We ran r2SCAN+rVV10 on Cs<sub>2</sub>S<sub>2</sub>Te (021) (space group Cmc2<sub>1</sub>, #36) and found that its E<sub>surf</sub> is 0.30 J/m².